Formula, Functional, V-I internuclear distance to the outgoing ligand in the undissociated reactant [Å], Total WMBO to the leaving ligand, Relaxed bond stiffness (inverse compliance) of the bond being cleaved [N/m], "Σq_Bader over the atoms of the leaving ligand, reactant state [e]", Electronic dissociation energy to unrelaxed fragments [kJ mol⁻¹]
gas-phase reaction VI → V + I, PBE0-D3(BJ), 2.577, 0.80, 137, -0.64, 360